| compound | space group | functional | remark | E_mix (ref. Cs2RuF2Br4 and Cs2RuF2I4, both I4/mmm) [meV/atom] |
|---|---|---|---|---|
| Cs2RuF2I2Br2 | Fmmm | GGA-PBEsol | doubtful: the cell and its end members may not have kept one structure | 1.527 |